MACE-MPA-0 (machine-learned potential) gives a (100)-oriented Pt2Pd3 surface (C2/m) (8.1 Å thick film) a surface energy per unit area of 1.68 J m⁻².
GGA-PBEsol predicts that the (100) surface of AgNiIn (I4mm) (9.4 Å film) has a surface energy per unit area of 1.17 J m⁻².
GGA-PBEsol predicts that a (110)-oriented VTiTaC3 surface (I4mm) (4.3 Å thick film) has a surface energy per unit area of 1.90 J m⁻².
GGA-PBE gives a (11-20)-oriented Si3C surface (P3m1) (6.8 Å thick film) a surface energy per unit area of 0.63 J m⁻².
PET-MAD-S 1.6 (machine-learned potential) predicts that a (100)-oriented KLaTiO4 surface (P4/nmm) (5.7 Å thick film) has a surface energy per unit area of 1.01 J m⁻².
r²SCAN predicts that a (010)-oriented ordered Sc0.6In0.4N surface (Immm) (9.1 Å thick film) has a surface energy per unit area of 1.14 J m⁻².
PET-OMat-S (machine-learned potential) predicts that the (010) surface of AuCu4Al5 (Cm) (8.2 Å film) has a surface energy per unit area of 1.11 J m⁻².
RPBE gives a (010)-oriented CoNiGe2 surface (Pmn21) (16.0 Å thick film) (remark: doubtful: it includes the strain energy of another functional's geometry) a surface energy per unit area of 1.85 J m⁻².
GGA-PBEsol predicts that the (100) surface of LaOs2Si2 (I4/mmm) (6.3 Å film) has a surface energy per unit area of 2.38 J m⁻².
r²SCAN+rVV10 gives a (100)-oriented CoAuSi2 surface (Pmn21) (3.5 Å thick film) a surface energy per unit area of 1.45 J m⁻².
PBE+D3(BJ) predicts that a (0001)-oriented rhombohedral Sb surface (14.7 Å thick film) has a surface energy per unit area of 0.44 J m⁻².
r²SCAN gives a (11-20)-oriented InN surface (5.4 Å thick film) a surface energy per unit area of 1.57 J m⁻².
EAM (force field) predicts that a (001)-oriented Ni2Cu2Al3 surface (C2/m) (5.9 Å thick film) has a surface energy per unit area of 1.72 J m⁻².
GGA-PBEsol gives a (11-20)-oriented V2CAs surface (P63/mmc) (7.7 Å thick film) a surface energy per unit area of 2.58 J m⁻².
GGA-PBE gives the (11-20) surface of wurtzite AlN (P63mc) (9.4 Å film) a surface energy per unit area of 2.20 J m⁻².
PET-OMat-S (machine-learned potential) gives a (10-10)-oriented CaGa2 surface (P63/mmc) (15.3 Å thick film) a surface energy per unit area of 1.15 J m⁻².